DFT results

AuRhO2 (10-10) surface (#194), t_film = 13.3 Å
functional: MACE-MPA-0 (machine-learned potential)
surface energy: 0.79 J/m2

Ir2CoNi, film with its surfaces parallel to the (100) planes, t ≈ 7 Å, outermost Co atoms replaced with Ru
functional: hybrid DFT (HSE06)
density of states within about 0.2 eV of the Fermi level: 0.460 states/eV per atom
spin polarisation near the Fermi level: 6.59 %
largest spin moment on one atom: 2.213 μB

Zr8Ga4BC3 (#166)
functional: DFT (r2SCAN)
density of states within about 0.4 eV of the Fermi level: 0.404 states/eV per atom
energy of mixing from Zr2GaC and Zr2GaB in the R-3m structure: -0.552 meV/atom

SiP (R3m), sheet, 2 layers
functional: rVV10
ionization energy: 5.54 eV

YB6 (#221), Te atom occupying a B lattice site, 1 out of 24
functional: SevenNet-0 (machine-learned potential)
substitution energy: 2.56 eV

MnGeCl4 (#12), neutral vacant Mn site, 36 atoms/cell
functional: hybrid DFT (HSE06)
theoretical widest gap near the Fermi level: 1.841 eV
theoretical gap between filled and empty levels: 1.300 eV
net spin moment of the cell: 23 μB
largest spin moment on one atom: 4.575 μB

BaAg2SiSTe3 (#1), neutral vacant Ag site (site 2 of 2), 32 atoms/cell
functional: DFT (r2SCAN)
theoretical widest gap near the Fermi level: 0.840 eV
theoretical gap between filled and empty levels: 0.000 eV

Y2HfP3 (#139)
functional: r²SCAN+SOC
density of states within about 0.2 eV of the Fermi level: 0.233 states/eV per atom

MgTi2Pt2 (#127), neutral Mg antisite on the Ti site, 30 atoms/cell
functional: DFT (r2SCAN)
mean outward shift of the defect site's first shell of neighbours: 0.026 Å
largest shift of a host atom: 0.113 Å

BaNi2Si (11-20) surface (#166), t_film = 12.0 Å
functional: MACE-MPA-0 (machine-learned potential)
surface energy: 0.97 J/m2

MnPt2Al (1 1 0) surface (#123), t_film = 16.1 Å
functional: hybrid DFT (HSE06)
remark: not the ground state
density of states within about 0.2 eV of the Fermi level: 0.273 states/eV per atom
spin polarisation near the Fermi level: -9.29 %
largest spin moment on one atom: 4.548 μB

Ba2AuCu (Fm-3m), (110) surface, 8.2 Å film
functional: DFT (r2SCAN)
remark: doubtful
density of states within about 0.2 eV of the Fermi level: 1.004 states/eV per atom

delafossite AgInO2, Re atom occupying an Ag lattice site, 1 out of 7
functional: hybrid DFT (HSE06)
remark: doubtful: differences from other cells or methods may come from unequal k-meshes, smearings or other settings
largest spin moment on one atom: 2.324 μB

Ba6Zn3InGe4 (#5)
functional: DFT (r2SCAN)
density of states within about 0.4 eV of the Fermi level: 0.527 states/eV per atom
energy of mixing from Ba3Zn2Ge2 and Ba3In2Ge2 in the Immm structure: 3.527 meV/atom

SrIn8 (I4/mmm), (100) surface, 19.6 Å film
functional: DFT (r2SCAN)
remark: doubtful: the cells may differ in a second way, such as a distortion that only some of them made, so their differences needn't come from the stated change
surface energy: 0.33 J/m2

HfScMn4Al8 (#123)
functional: MACE-MPA-0 (machine-learned potential)
volume: 15.0 Å³/atom

CuIn, (10-10) film, about 11 Å thick
functional: MS0
density of states within about 0.2 eV of the Fermi level: 0.414 states/eV per atom

CuZn2P2O8 (0 0 1) surface (#2), t_film = 12.3 Å
functional: BEEF-vdW
largest spin moment on one atom: 0.608 μB

Pt3Se4Te2 (#8), nanosheet, 1-layer slab
functional: HSE06+D3(BJ)
remark: doubtful: it includes the strain energy of another functional's geometry
energy of formation: -0.22 eV/atom

BiSBr (P21/m)
functional: rVV10
hole mass (harmonic mean over directions): 1.795 m_e

TiMo2Al2 (1 0 0) surface (#127), t_film = 13.5 Å
functional: DFT (LDA)
theoretical band gap: 0.00 eV

Sr2LaTaO6 (#14), Sc atom occupying a La lattice site, 1 out of 4
functional: DFT (r2SCAN)
remark: doubtful
substitution energy: -0.66 eV

VSnS4 (#12), nanosheet, 1-layer slab
functional: HISS
net moment: 0.17 μB/atom

Pd3Ag7 (#2), Zn atom occupying an Ag lattice site (site 3 of 4), 1 out of 21
functional: DFT (r2SCAN)
lattice constant a: 4.065 Å
lattice constant b: 5.691 Å
lattice constant c: 7.563 Å
mean distance from the doped site to its 12 nearest neighbours: 2.812 Å
change in volume per atom: -0.608 %